Simulation summary

1. HfTi2SiC4 in P3m1: PET-OMAD-S (machine-learned potential) (remark: without LO-TO splitting) highest Γ-point phonon frequency 804 cm-1
2. Fe7Mo6 mu phase: GGA-PBEsol (remark: doubtful) V/N 12.4 Å^3/atom
3. Na2CuSbS4 in Pmm2, no. 25: PBEsol+DMFT largest long-lived d-shell local moment in the paramagnetic state 0.064 μB, largest equal-time local magnetic moment of any d shell 0.396 μB, m*/m_band 1.018
4. CoB2PbO6 in R-3, no. 148: PET-OMat-S (machine-learned potential) (remark: without LO-TO splitting) highest Γ-point phonon frequency 1183 cm-1
5. La2PtAs2 (lanthanum platinum arsenide) in P6_3/mmc, no. 194: N12 E_form -1.35 eV per atom
6. Sr3Sb2O4Te2 in R-3m, no. 166: HISS+SOC computed minimum direct band gap 2.068 eV
7. HfTi2PdNi3As4 in Pm: vdW-DF (remark: doubtful: it includes the strain energy of another functional's geometry) E_form -0.54 eV per atom
8. Pb2ZnF6 (lead zinc fluoride) in I4/mmm, no. 139: r²SCAN V/N 13.7 Å^3/atom